Calculated properties

r2SCAN+rVV10 gives Ba4SbAsO (I4mm) a square root of the per-axis mean-square displacement (MSD) of Ba at 298 K of 0.134 angstrom, a square root of the per-axis mean-square displacement (MSD) of Sb at 298 K of 0.111 angstrom, a square root of the per-axis mean-square displacement (MSD) of As at 298 K of 0.116 angstrom and a square root of the per-axis mean-square displacement (MSD) of O at 298 K of 0.112 angstrom. DFT-r2SCAN gives Zn₈Se₇S (F4̄3m, No. 216) a square root of the per-axis mean-square displacement (MSD) of Zn at 298 K of 0.112 angstrom, a square root of the per-axis mean-square displacement (MSD) of Se at 298 K of 0.096 angstrom and a square root of the per-axis mean-square displacement (MSD) of S at 298 K of 0.095 angstrom. DFT-r2SCAN predicts that BaVN2 (Cmce) has a square root of the per-axis mean-square displacement (MSD) of Ba at 298 K of 0.092 angstrom, a square root of the per-axis mean-square displacement (MSD) of V at 298 K of 0.075 angstrom and a square root of the per-axis mean-square displacement (MSD) of N at 298 K of 0.099 angstrom. DFT-r2SCAN gives Sc4In2O9 (P-3c1) a square root of the per-axis mean-square displacement (MSD) of Sc at 298 K of 0.064 angstrom, a square root of the per-axis mean-square displacement (MSD) of In at 298 K of 0.063 angstrom and a square root of the per-axis mean-square displacement (MSD) of O at 298 K of 0.073 angstrom. r2SCAN+U predicts that monoclinic double perovskite WCoSr₂O₆ has a square root of the per-axis mean-square displacement (MSD) of Sr at 298 K of 0.088 angstrom, a square root of the per-axis mean-square displacement (MSD) of Co at 298 K of 0.068 angstrom, a square root of the per-axis mean-square displacement (MSD) of W at 298 K of 0.058 angstrom and a square root of the per-axis mean-square displacement (MSD) of O at 298 K of 0.092 angstrom. r2SCAN+rVV10 gives PtSeS (P3m1, No. 156) a square root of the per-axis mean-square displacement (MSD) of Pt at 298 K of 0.069 angstrom, a square root of the per-axis mean-square displacement (MSD) of Se at 298 K of 0.076 angstrom and a square root of the per-axis mean-square displacement (MSD) of S at 298 K of 0.078 angstrom. DFT-r2SCAN gives high-temperature BaGeO₃ a square root of the per-axis mean-square displacement (MSD) of Ba at 298 K of 0.103 angstrom, a square root of the per-axis mean-square displacement (MSD) of Ge at 298 K of 0.087 angstrom and a square root of the per-axis mean-square displacement (MSD) of O at 298 K of 0.117 angstrom. DFT-r2SCAN gives CuLuO₂ (R3̄m, No. 166) a square root of the per-axis mean-square displacement (MSD) of Lu at 298 K of 0.081 angstrom, a square root of the per-axis mean-square displacement (MSD) of Cu at 298 K of 0.117 angstrom and a square root of the per-axis mean-square displacement (MSD) of O at 298 K of 0.083 angstrom. DFT-r2SCAN predicts that La₃SbO₄Cl₄ (Pmm2, No. 25) has a square root of the per-axis mean-square displacement (MSD) of La at 298 K of 0.080 angstrom, a square root of the per-axis mean-square displacement (MSD) of Sb at 298 K of 0.091 angstrom, a square root of the per-axis mean-square displacement (MSD) of O at 298 K of 0.088 angstrom and a square root of the per-axis mean-square displacement (MSD) of Cl at 298 K of 0.106 angstrom. DFT-r2SCAN predicts that Ba3Sn2 (P43212) has a square root of the per-axis mean-square displacement (MSD) of Ba at 298 K of 0.130 angstrom and a square root of the per-axis mean-square displacement (MSD) of Sn at 298 K of 0.116 angstrom. r2SCAN+rVV10 gives GaZnAgSe₃ (Cm, No. 8) a square root of the per-axis mean-square displacement (MSD) of Ag at 298 K of 0.175 angstrom, a square root of the per-axis mean-square displacement (MSD) of Zn at 298 K of 0.128 angstrom, a square root of the per-axis mean-square displacement (MSD) of Ga at 298 K of 0.112 angstrom and a square root of the per-axis mean-square displacement (MSD) of Se at 298 K of 0.117 angstrom. DFT-r2SCAN gives NaBrO₃ (P2₁3, No. 198) a square root of the per-axis mean-square displacement (MSD) of Na at 298 K of 0.135 angstrom, a square root of the per-axis mean-square displacement (MSD) of Br at 298 K of 0.105 angstrom and a square root of the per-axis mean-square displacement (MSD) of O at 298 K of 0.140 angstrom.